Simulation summary

When C on O's site next to F on O's site in beta-Ga2O3 [C2/m] (charge 0, spin 1/2, on the O site with 3 Ga at a mean 1.91 Å and the O site with 3 Ga at a mean 1.87 Å, about C1 symmetry, nucleus: Ga with 1 C at 1.88 Å and 3 O at 1.92 to 1.99 Å, 1.88 Å from the atom with the most spin) is calculated with HSE06 (remark: this charge is never the stable one), the ⁶⁹Ga quadrupole coupling constant is -73.4 MHz, the EFG asymmetry (Vxx − Vyy)/Vzz is 0.30, the N↑ − N↓ in the atom's Voronoi cell is 0.009 electrons, the s-orbital spin population in the atom's PAW sphere is -0.013 electrons, the PAW-sphere p spin population of the atom is 0.001 electrons and the d contribution to the site's PAW-sphere spin magnetisation is 0.012 electrons.
We ran HSE06 on N-site Sb (Sb_N) in wurtzite gallium nitride (charge +1, spin 1/2, about C1 symmetry, nucleus: Ga with 3 N at 1.93 Å and 1 Sb at 2.40 Å, 2.4 Å from the atom with the most spin) and found that its ⁶⁹Ga quadrupole coupling constant is 19.6 MHz, its EFG asymmetry (Vxx − Vyy)/Vzz is 0.06, its N↑ − N↓ in the atom's Voronoi cell is -0.002 electrons, its s-orbital spin population in the atom's PAW sphere is -0.002 electrons, its PAW-sphere p spin population of the atom is -0.006 electrons and its d contribution to the site's PAW-sphere spin magnetisation is 0.002 electrons.
We ran PBEsol on HSE06 geometries on the vacancy-Hf pair (V_Ga–Hf_In) in IGZO [P2/m, monoclinic] (Ga and Zn ordered in rows, charge -1, spin 1/2, on the In site with 6 O at a mean 2.19 Å, about C1 symmetry, nucleus: Ga with 5 O at 1.80 to 2.17 Å, 2.17 Å from the atom with the most spin) and found that its ⁶⁹Ga quadrupole coupling constant is -15.7 MHz and its N↑ − N↓ in the atom's Voronoi cell is -0.006 electrons.